Relaxed structures from a DFT study of an O vacancy near the interface of amorphous SiO2 on β-Ga2O3(-201)

They can include metastable forms and reference structures, such as a clean host or a free molecule. Learned potentials proposed many of the starting structures, and made any amorphous part.

A reaction's end (Ga60HO155Si33, charge +1), relaxed in r2SCAN:
249
Lattice="10.5862 0 0 0.3246 10.5813 0 0 0 27.0751" pbc="T T T"
Ga 4.092 6.846 0.279
Ga 7.984 0.593 0.391
Ga 10.256 2.865 0.674
Ga 1.756 4.748 0.719
O 3.513 5.16 0.801
O 9.788 1.069 0.886
O 5.804 7.175 0.911
O 8.03 9.401 0.919
O 1.455 2.958 1.053
O 8.995 6.555 1.055
O 2.997 8.022 1.347
Ga 6.36 8.835 1.343
O 10.758 8.898 1.304
O 6.923 1.649 1.41
O 4.086 2.37 1.475
O 6.286 4.473 1.456
O 9.062 3.853 1.573
O 5.134 10.12 1.559
O 0.837 5.953 1.726
Ga 4.555 4.101 2.212
Ga 7.434 3.24 2.321
Ga 6.565 6.101 2.339
Ga 9.002 8.41 2.275
Ga 0.018 0.054 2.391
Ga 5.312 1.221 2.362
Ga 1.456 7.549 2.443
Ga 2.464 2.149 2.467
Ga 3.526 9.599 2.454
Ga 9.682 5.451 2.554
O 7.183 7.976 2.985
O 0.771 1.525 3.275
O 1.69 9.349 3.321
O 9.45 10.001 3.327
O 3.43 0.755 3.45
O 2.953 3.727 3.377
O 7.939 5.288 3.447
O 5.058 5.672 3.381
O 10.036 7.272 3.427
O 5.756 2.871 3.459
O 8.534 2.239 3.638
O 6.333 0.09 3.65
O 10.717 4.349 3.721
O 4.533 8.521 3.67
O 2.318 6.553 3.79
Ga 7.985 0.6 4.219
Ga 10.208 2.674 4.233
Ga 1.818 4.847 4.259
Ga 4.043 6.859 4.293
Ga 6.189 9.026 4.284
Ga 3.392 0.933 5.329
Ga 5.575 3.081 5.282
Ga 7.755 5.224 5.307
Ga 9.914 7.327 5.306
Ga 1.525 9.424 5.256
O 7.276 3.539 5.849
O 1.018 7.765 5.847
O 3.214 9.825 5.831
O 5.082 1.398 5.864
O 9.455 5.64 5.877
O 0.027 0.052 5.997
O 6.557 6.422 6.007
O 8.699 8.519 5.99
O 7.864 0.72 6.075
O 2.228 2.152 6.062
O 10.073 2.81 6.085
O 4.412 4.261 6.071
O 1.661 4.92 6.108
O 3.834 7.027 6.119
O 5.997 9.161 6.095
Ga 6.075 0.363 7.147
Ga 0.678 1.565 7.103
Ga 8.277 2.464 7.099
Ga 2.876 3.67 7.131
Ga 10.487 4.549 7.125
Ga 5.035 5.789 7.118
Ga 2.066 6.667 7.104
Ga 7.181 7.923 7.118
Ga 4.22 8.797 7.137
Ga 9.368 10.043 7.058
O 9.484 1.219 8.095
O 3.26 5.41 8.126
O 0.517 6.085 8.128
O 5.434 7.544 8.102
O 2.665 8.204 8.109
O 7.599 9.677 8.089
O 4.833 10.357 8.115
O 6.753 1.882 8.176
O 1.089 3.314 8.159
O 8.932 3.953 8.17
O 10.404 8.947 8.237
O 1.695 0.482 8.308
O 6.09 4.713 8.308
O 8.239 6.809 8.28
O 3.908 2.605 8.366
Ga 9.922 7.283 8.842
Ga 7.759 5.151 8.925
Ga 1.498 9.394 8.871
Ga 3.362 0.944 8.989
Ga 5.576 3.068 8.984
Ga 9.338 1.339 9.948
Ga 0.944 3.424 10.048
Ga 3.117 5.525 9.989
Ga 5.258 7.669 9.973
Ga 7.418 9.819 9.967
O 6.987 8.085 10.4
O 9.148 10.239 10.398
O 4.817 5.96 10.465
O 0.413 1.764 10.576
O 2.628 3.872 10.61
O 9.806 7.309 10.688
O 4.169 8.924 10.675
O 1.305 9.427 10.698
O 5.962 0.373 10.815
O 3.138 1.145 10.796
O 5.601 3.239 10.833
O 7.648 5.199 10.79
O 2.01 6.775 10.752
O 10.343 4.576 10.925
O 8.307 2.287 11.271
Ga 7.967 7.042 11.62
Ga 10.211 9.174 11.617
Ga 0.483 6.179 11.694
Ga 2.682 8.369 11.745
Ga 5.729 4.924 11.815
Ga 1.479 0.701 11.916
Ga 6.415 1.84 11.984
Ga 3.538 2.802 12.023
Ga 8.761 4.136 11.995
Ga 4.655 10.453 11.962
O 8.635 8.655 12.466
O 10.37 0.169 12.648
O 6.359 6.48 12.63
O 2.93 10.001 12.695
O 4.752 1.587 12.794
O 4.19 4.421 12.842
O 0.69 7.86 12.825
O 1.92 2.307 12.932
O 8.965 5.952 12.95
Ga 9.115 1.409 12.952
O 1.415 5.154 13.007
O 3.647 7.281 12.989
O 6.975 3.69 13.166
O 5.694 9.375 13.178
O 7.468 0.747 13.352
O 9.681 3.105 13.356
Ga 3.086 5.689 13.599
Ga 7.47 9.514 13.556
Ga 0.839 3.541 13.745
Ga 5.373 7.641 13.717
Si 8.408 6.576 14.43
O 7.377 7.85 14.537
Si 0.554 7.885 14.461
Si 6.983 3.866 14.826
O 0.863 9.385 14.934
O 1.666 6.861 15.05
O 9.776 7.225 15.049
O 7.788 5.253 15.167
O 4.814 7.255 15.4
O 7.658 2.551 15.515
O 5.489 3.96 15.483
O 0.735 4.195 15.454
O 9.239 0.384 15.618
O 3.142 5.153 15.637
Si 1.507 5.5 15.949
Si 0.476 10.44 16.088
O 1.122 1.154 16.281
Si 8.085 1.264 16.388
O 3.216 2.785 16.415
Si 4.171 4.082 16.39
Si 4.839 8.048 16.763
O 3.897 9.393 16.845
O 6.827 0.361 16.881
O 6.362 8.494 17.167
Si 2.09 2.013 17.286
O 0.97 5.95 17.378
O 0.519 9.55 17.427
O 8.87 1.704 17.722
O 4.482 4.566 17.911
O 4.225 7.142 17.981
Si 6.732 9.816 18.01
O 2.977 1.066 18.225
O 8.055 4.131 18.168
O 1.262 2.966 18.312
Si 3.797 10.13 18.298
Si 10.755 6.28 18.745
O 9.134 6.423 18.656
Si 4.865 5.904 18.778
O 6.465 6.137 18.782
O 5.349 10.17 18.841
Si 8.406 2.722 18.867
Si 1 9.209 18.932
O 7.984 9.569 19.026
Si 7.889 5.47 19.068
O 2.587 9.437 19.156
O 0.731 7.667 19.304
O 7.041 2.201 19.591
Si 0.583 3.456 19.709
O 0.515 5.068 19.741
O 10.566 10.114 19.825
O 9.679 2.842 19.854
O 4.311 5.875 20.3
Si 9.018 9.828 20.255
O 7.907 4.998 20.619
O 8.171 0.494 21.117
Si 6.981 1.565 21.093
O 1.365 3.059 21.05
O 9.098 8.596 21.312
O 5.57 0.832 21.409
O 3.382 10.225 21.739
Si 4.419 5.577 21.898
Si 7.336 4.376 22.004
O 3.556 2.279 22.06
O 7.38 2.758 22.105
Si 4.157 0.803 22.187
O 5.763 4.718 22.152
Si 2.368 3.331 22.27
O 3.059 4.782 22.311
O 0.907 8.782 22.499
Si 9.847 8.699 22.749
Si 2.2 9.733 22.799
O 4.533 6.86 22.882
O 8.309 4.967 23.146
O 1.247 0.568 23.268
O 9.397 10.084 23.502
O 9.319 7.415 23.584
O 1.562 3.082 23.702
O 4.401 0.594 23.784
O 3.035 9.14 24.046
Si 8.298 6.256 24.122
O 6.748 6.617 24.281
Si 5.248 7.194 24.325
Si 1.06 1.697 24.359
O 5.573 8.79 24.452
Si 4.39 9.843 24.63
Si 9.088 0.222 24.946
O 10.174 1.497 24.977
O 8.788 5.844 25.591
O 4.298 6.77 25.553
O 7.782 0.809 25.662
O 2.069 1.491 25.738
H 2.821 2.101 25.774
O 9.829 9.574 25.934
O 4.179 10.247 26.184
O 1.72 9.568 26.343
O 0.339 7.226 26.371
O 10.726 4.625 26.73
Si 0.375 8.793 26.729
Si 9.837 6.055 26.773
Si 2.479 0.005 27.003

A reaction's end (Ga60HO155Si33, charge +1), relaxed in r2SCAN:
249
Lattice="10.5862 0 0 0.3246 10.5813 0 0 0 27.0751" pbc="T T T"
Ga 4.118 6.854 0.315
Ga 8.011 0.586 0.397
Ga 10.281 2.875 0.651
Ga 1.782 4.752 0.686
O 3.54 5.162 0.803
O 9.802 1.087 0.873
O 5.847 7.169 0.901
O 8.083 9.371 0.881
O 1.463 2.99 1.081
O 8.996 6.542 1.061
Ga 6.402 8.832 1.336
O 10.81 8.911 1.259
O 6.947 1.633 1.414
O 3.044 7.999 1.412
O 4.113 2.361 1.478
O 6.317 4.462 1.451
O 5.155 10.101 1.547
O 9.085 3.853 1.568
O 0.86 5.97 1.686
Ga 4.584 4.089 2.206
Ga 7.46 3.227 2.316
Ga 6.605 6.09 2.328
Ga 9.035 8.412 2.276
Ga 0.076 0.065 2.352
Ga 5.331 1.206 2.357
Ga 2.489 2.139 2.45
Ga 9.717 5.444 2.547
Ga 1.492 7.528 2.469
Ga 3.568 9.567 2.463
O 7.222 7.98 2.977
O 0.805 1.519 3.279
O 1.714 9.338 3.315
O 9.493 10.012 3.287
O 3.457 0.731 3.437
O 2.997 3.699 3.394
O 7.975 5.297 3.447
O 5.093 5.664 3.372
O 10.081 7.277 3.414
O 5.788 2.861 3.455
O 6.37 0.076 3.638
O 8.563 2.239 3.635
O 0.167 4.349 3.713
O 4.574 8.507 3.689
O 2.351 6.523 3.8
Ga 8.022 0.594 4.204
Ga 10.238 2.672 4.224
Ga 1.858 4.817 4.267
Ga 4.079 6.842 4.295
Ga 6.229 9.018 4.288
Ga 1.546 9.423 5.248
Ga 3.412 0.928 5.316
Ga 5.595 3.078 5.275
Ga 7.778 5.223 5.303
Ga 9.94 7.322 5.3
O 7.296 3.538 5.846
O 1.043 7.761 5.841
O 3.234 9.821 5.828
O 5.102 1.392 5.854
O 9.479 5.637 5.871
O 0.046 0.047 5.992
O 6.578 6.42 6.004
O 8.719 8.515 5.975
O 7.888 0.714 6.062
O 2.252 2.145 6.059
O 10.097 2.808 6.077
O 4.434 4.257 6.069
O 1.683 4.91 6.111
O 3.856 7.02 6.12
O 6.022 9.16 6.096
Ga 6.094 0.359 7.139
Ga 0.699 1.56 7.098
Ga 8.299 2.459 7.089
Ga 2.898 3.663 7.132
Ga 10.509 4.544 7.122
Ga 5.056 5.785 7.119
Ga 2.088 6.662 7.101
Ga 7.202 7.919 7.117
Ga 4.24 8.794 7.133
Ga 9.388 10.039 7.051
O 9.502 1.216 8.089
O 3.28 5.405 8.126
O 0.537 6.082 8.124
O 5.454 7.54 8.1
O 2.684 8.2 8.106
O 7.622 9.674 8.084
O 4.854 10.353 8.112
O 6.773 1.877 8.167
O 1.108 3.307 8.158
O 8.952 3.949 8.165
O 10.422 8.942 8.231
O 1.714 0.477 8.305
O 6.111 4.708 8.307
O 8.261 6.804 8.276
O 3.929 2.599 8.365
Ga 9.943 7.278 8.84
Ga 7.78 5.147 8.922
Ga 1.516 9.389 8.867
Ga 3.381 0.938 8.986
Ga 5.598 3.062 8.981
Ga 9.351 1.338 9.942
Ga 0.958 3.421 10.046
Ga 3.131 5.523 9.988
Ga 5.272 7.667 9.971
Ga 7.431 9.818 9.961
O 7.001 8.084 10.395
O 9.161 10.238 10.395
O 4.831 5.957 10.464
O 0.424 1.762 10.574
O 2.641 3.869 10.61
O 9.821 7.307 10.687
O 4.181 8.922 10.672
O 1.317 9.423 10.695
O 5.974 0.372 10.809
O 3.15 1.142 10.793
O 5.616 3.238 10.829
O 7.664 5.198 10.787
O 2.022 6.772 10.751
O 10.358 4.574 10.924
O 8.319 2.287 11.267
Ga 7.979 7.04 11.616
Ga 10.223 9.172 11.614
Ga 0.497 6.178 11.694
Ga 2.694 8.367 11.742
Ga 5.74 4.92 11.816
Ga 1.49 0.698 11.913
Ga 6.424 1.839 11.98
Ga 3.546 2.802 12.024
Ga 8.773 4.136 11.992
Ga 4.665 10.452 11.957
O 8.646 8.653 12.463
O 10.381 0.167 12.646
O 6.37 6.48 12.626
O 2.941 9.999 12.692
O 4.762 1.586 12.791
O 4.198 4.421 12.843
O 0.699 7.862 12.826
Ga 9.125 1.407 12.945
O 1.929 2.306 12.932
O 8.974 5.949 12.949
O 1.425 5.154 13.009
O 3.656 7.279 12.987
O 6.973 3.692 13.165
O 5.703 9.374 13.173
O 7.478 0.746 13.345
O 9.688 3.103 13.354
Ga 7.479 9.513 13.549
Ga 3.096 5.69 13.604
Ga 0.846 3.54 13.744
Ga 5.383 7.64 13.714
Si 8.411 6.575 14.427
O 7.38 7.85 14.533
Si 0.557 7.889 14.462
Si 6.976 3.869 14.825
O 0.866 9.389 14.943
O 9.777 7.228 15.046
O 1.667 6.865 15.052
O 7.786 5.254 15.164
O 4.813 7.253 15.395
O 7.647 2.549 15.508
O 5.485 3.965 15.493
O 0.735 4.196 15.453
O 9.241 0.391 15.613
O 3.14 5.157 15.643
Si 1.503 5.503 15.95
Si 0.474 10.447 16.093
O 1.12 1.16 16.298
Si 8.082 1.265 16.381
O 3.207 2.798 16.438
Si 4.168 4.09 16.403
Si 4.834 8.049 16.756
O 3.892 9.395 16.837
O 6.831 0.355 16.879
O 6.359 8.489 17.159
Si 2.086 2.018 17.308
O 0.952 5.952 17.374
O 0.503 9.56 17.435
O 8.866 1.721 17.711
O 4.477 4.578 17.924
O 4.213 7.151 17.977
Si 6.732 9.809 18.005
O 2.984 1.065 18.231
O 8.022 4.144 18.167
O 1.258 2.956 18.35
Si 3.794 10.126 18.292
Si 10.738 6.283 18.744
O 9.116 6.427 18.663
Si 4.845 5.921 18.792
O 6.444 6.156 18.809
O 5.347 10.158 18.835
Si 8.386 2.732 18.855
Si 0.992 9.212 18.936
O 7.984 9.559 19.022
Si 7.868 5.478 19.076
O 2.581 9.44 19.155
O 0.721 7.67 19.3
O 7.022 2.192 19.567
Si 0.558 3.462 19.733
O 0.499 5.075 19.741
O 10.561 10.11 19.843
O 9.648 2.854 19.85
O 4.27 5.905 20.308
Si 9.007 9.823 20.26
O 7.885 4.997 20.625
O 8.14 0.488 21.112
Si 6.949 1.56 21.068
O 1.292 3.085 21.103
O 9.09 8.585 21.313
O 5.532 0.824 21.36
O 3.354 10.206 21.783
Si 4.371 5.595 21.907
O 3.508 2.284 21.983
Si 7.287 4.377 21.999
O 7.315 2.758 22.086
Si 4.127 0.826 22.151
O 5.723 4.749 22.15
Si 2.33 3.331 22.304
O 3.026 4.786 22.323
O 0.876 8.774 22.577
Si 9.797 8.686 22.77
Si 2.131 9.792 22.812
O 4.474 6.882 22.9
O 1.154 0.61 23.238
O 8.237 4.966 23.161
O 9.306 10.06 23.5
O 9.269 7.4 23.605
O 4.408 0.665 23.743
O 1.584 3.071 23.747
Si 8.236 6.247 24.14
O 2.968 9.264 24.14
O 6.696 6.658 24.309
Si 5.199 7.243 24.331
Si 1.009 1.706 24.407
O 5.523 8.847 24.41
Si 4.42 9.967 24.646
O 10.015 1.642 24.801
Si 9.071 0.29 24.892
H 2.264 9.086 25.373
O 8.717 5.803 25.605
O 4.242 6.881 25.575
O 7.747 0.72 25.676
O 1.797 1.304 25.775
O 10.08 9.742 25.869
O 4.175 10.375 26.179
O 0.241 7.221 26.301
O 1.927 9.266 26.345
O 10.723 4.623 26.712
Si 0.39 8.756 26.71
Si 9.792 6.022 26.763
Si 2.426 0.248 26.894
